Sc3SnB [Pm-3m] was studied in r2SCAN, where its phonon-limited resistivity at 300 K equals 58.0 μΩ cm.

matlockite-type calcium hydride bromide was studied in r2SCAN+rVV10, where its mean on site force constant (Ca) equals 91 N/m, its mean on site force constant (H) equals 54 N/m and its mean on site force constant (Br) equals 56 N/m.

The Ga 2p XPS peak of hexagonal gallium monosulfide (reference: gallium, in space group 64) was studied in r2SCAN, where its binding energy from the valence band top equals 1117.09 eV, its binding energy shift equals 0.69 eV, its initial state part of the shift equals -0.34 eV and its screening part of the shift equals 1.04 eV.

Within r2SCAN+rVV10, SnFeAg2Se4 [Pmn21, no. 31] is found to have a net magnetic moment of 0.00 μB/atom.

CrMn2O4 [C2/c, no. 15] (at 300 K) was studied in r2SCAN+U, where its frequency below which heat is carried in 100 nm grains (50%) equals 100 cm-1 and its frequency below which heat is carried in 100 nm grains (90%) equals 255 cm-1.

HgCu2SiSe3S [Cm, no. 8] was studied in r2SCAN, where its electronic permittivity equals 10.5, its ionic permittivity equals 5.08, its refractive index equals 3.23, its birefringence equals 0.228, its reflectance below the gap equals 0.278 and its electronic polarisability equals 31.4 Å³ per formula unit.

chalcopyrite BeGeN2 was studied in r2SCAN, where its highest polar longitudinal frequency equals 924 cm-1.

Ga2TeSe2 [Cc] was studied in r2SCAN and r2SCAN+rVV10 (remark: signs depend on the cell's orientation), where its electrons' part of the Pockels coefficient (r33) equals 3.33 pm/V, its electrons' part of the Pockels coefficient (r13) equals -1.42 pm/V, its electrons' part of the Pockels coefficient (r11) equals 1.39 pm/V, its electrons' part of the Pockels coefficient (r51) equals -1.33 pm/V, its electrons' part of the Pockels coefficient (r42) equals -1.25 pm/V and its electrons' part of the Pockels coefficient (r23) equals -1.33 pm/V.

Sr2Fe2OSe2F2 [I4/mmm] was studied in r2SCAN, where its volume equals 17.2 Å³/atom.

Within HSE06 + spin-orbit coupling, p-type conduction in Cd4MgSe5 [R3m, no. 160] is found to have a highest power factor over relaxation time (300 K) of 4.0 ×10¹⁰ W/(m K² s), a highest power factor over relaxation time (600 K) of 13 ×10¹⁰ W/(m K² s) and a highest power factor over relaxation time (900 K) of 28 ×10¹⁰ W/(m K² s).

Cr2YSr3O8 [P1, no. 1] was studied in r2SCAN+U and HSE06, where its highest polar longitudinal frequency equals 797 cm-1.

Within r2SCAN, Zn3Ag2F8 [C2/m, no. 12] is found to have a nearest neighbours (Zn–F) of 2.00 Å and a nearest neighbours (Ag–F) of 2.35 Å.